DFT results

r2SCAN meta-GGA predicts that NbWMn4 [P63mc] has a magnetization M of 0.00 μ_B/atom.

r2SCAN meta-GGA predicts that orthorhombic ScNi4P2 [Cmmm] has a magnetization M of 0.00 μ_B/atom.

r2SCAN meta-GGA gives VFeRuSi [F-43m] a magnetization M of 0.00 μ_B/atom.

r2SCAN meta-GGA predicts that orthorhombic Ti3Ag2Ge3 [Cmcm] (remark: the magnetic order is undecided) has a magnetization M of 0.01 μ_B/atom.

r2SCAN meta-GGA predicts that tetragonal Mn2Hf3MoN3 [P4/mmm] has a magnetization M of 0.00 μ_B/atom.

As measured, FeGe (P213) has a saturation moment per atom of 0.5 μB (B20, bulk, field-saturated helimagnet). DFT (PBEsol) predicts that B20 FeGe [P213] has a magnetization M of 0.51 μ_B/atom.

DFT (PBEsol) gives monoclinic Li4Co4RuSi [P2/m] a magnetization M of 0.48 μ_B/atom.

r2SCAN+U gives monoclinic NiAl3O4(OH)4 [P21] (remark: the magnetic order is undecided) a magnetization M of 0.06 μ_B/atom.

revTPSS predicts that tetragonal YScSi [I4/mmm] (remark: the magnetic order is undecided) has a magnetization M of 0.12 μ_B/atom.

r2SCAN meta-GGA gives triclinic CaTi5Ag [P1] (remark: the magnetic order is undecided) a magnetization M of 0.00 μ_B/atom.

r2SCAN+rVV10 gives monoclinic ZrBr4 [P2/c] a magnetization M of 0.00 μ_B/atom.

r2SCAN+U predicts that RbFeF4 [Pmmn] has a magnetization M of 0.00 μ_B/atom.

r2SCAN+rVV10 predicts that monoclinic Ca7Pm5Tl2Sn2N4 [P2/m] (remark: 4f moments left out) has a magnetization M of 0.00 μ_B/atom.

r2SCAN meta-GGA gives trigonal Ca9Sn3O [P-3m1] a magnetization M of 0.00 μ_B/atom.

r2SCAN+rVV10 gives monoclinic Cs3LaBi2Se6 [C2/m] a magnetization M of 0.00 μ_B/atom.

r2SCAN meta-GGA gives monoclinic Rb5ZnGeBr3 [C2/c] a magnetization M of 0.00 μ_B/atom.

r2SCAN+rVV10 gives trigonal Hf(CO3)2 [P-3] a magnetization M of 0.00 μ_B/atom.

r2SCAN meta-GGA gives hexagonal InTaO2 [P63/mmc] a magnetization M of 0.00 μ_B/atom.

r2SCAN meta-GGA gives hexagonal Cd2Au2S3 [P-6m2] a magnetization M of 0.00 μ_B/atom.

r2SCAN meta-GGA gives orthorhombic CrIr2 [Cmcm] a magnetization M of 0.00 μ_B/atom.

vdW-DF-cx gives triclinic Ac2NI3 [P-1] a magnetization M of 0.00 μ_B/atom.

r2SCAN meta-GGA gives Sr4S3 [I-43d] a magnetization M of 0.29 μ_B/atom.

r2SCAN+rVV10 predicts that Ni3GeS5 [P-1] has a magnetization M of 0.00 μ_B/atom.

r2SCAN+rVV10 gives monoclinic SrHf2CoP4 [P21/m] (remark: the magnetic order is undecided) a magnetization M of 0.05 μ_B/atom.